Calculated properties

HSE12 gives BaSrAu4 in P6/mmm a density of electronic states g(E) within roughly 0.2 eV on either side of the Fermi level of 0.270 states/eV per atom.

DFT-PBEsol gives monoclinic GeSn4C in Cm a density of electronic states g(E) within roughly 0.2 eV on either side of the Fermi level of 0.148 states/eV per atom.

MS-PBEl predicts that rhombohedral ordered Sn0.875Si0.125 in R3m has a density of electronic states g(E) within roughly 0.2 eV on either side of the Fermi level of 0.058 states/eV per atom.

r2SCAN+SOC predicts that tetragonal ordered Hf0.5Zr1.5P in I4mm has a density of electronic states g(E) within roughly 0.2 eV on either side of the Fermi level of 0.529 states/eV per atom.

DFT (r2SCAN) gives trigonal Fe7Al2 in P-3m1 ((0001) plane strained biaxially by +3.6%) a density of electronic states g(E) within roughly 0.2 eV on either side of the Fermi level of 0.491 states/eV per atom, a spin polarization near EF of -37.72 %, a maximum local spin moment of 2.760 μB, a strain-induced change in total energy of 33.97 meV atom⁻¹ and a ⟨σ∥⟩ (tension positive) of 11.77 GPa.

DFT (r2SCAN) gives cubic ErPtP in F-43m (remark: doubtful: the run may have ended in a false, metastable or unconverged electronic or spin state) a density of electronic states g(E) within roughly 0.2 eV on either side of the Fermi level of 2.556 states/eV per atom, a Fermi velocity averaged over the Fermi surface of 0.465 10⁵ m/s, a spin polarization near EF of -96.07 % and a maximum local spin moment of 2.861 μB.

TASK gives Pt4Si3Ge in Pm (-2% uniaxial strain along [001]) a density of electronic states g(E) within roughly 0.2 eV on either side of the Fermi level of 0.211 states/eV per atom.

GAM predicts that hexagonal HfNb2 in P-62m has a density of electronic states g(E) within roughly 0.2 eV on either side of the Fermi level of 1.532 states/eV per atom.

DFT-PBEsol gives orthorhombic Ta2WZrC4 in Cmmm a density of electronic states g(E) within roughly 0.2 eV on either side of the Fermi level of 0.300 states/eV per atom, a Voigt–Reuss–Hill shear modulus of 223.1 GPa, a Young's modulus (Voigt–Reuss–Hill average) of 545.9 GPa, a ν_VRH of 0.223, an isotropic aggregate VP of 6.993 km/s and a S-wave velocity of the polycrystalline material of 4.174 km/s.

hybrid DFT (HSE06) predicts that NbZr4Zn3 in P4/mmm has a density of electronic states g(E) within roughly 0.2 eV on either side of the Fermi level of 0.606 states/eV per atom.

HSE06+D3(BJ) gives monoclinic BiPTe in C2/m (at p = 1 GPa) (remark: doubtful) a density of electronic states g(E) within roughly 0.2 eV on either side of the Fermi level of 0.359 states/eV per atom.

LAK gives MnP-type NiSi in Pnma (+1.5% biaxial strain in the (001) plane) a density of electronic states g(E) within roughly 0.2 eV on either side of the Fermi level of 0.287 states/eV per atom, a strain-induced change in total energy of 4.965 meV atom⁻¹ and a ⟨σ∥⟩ (tension positive) of 3.853 GPa.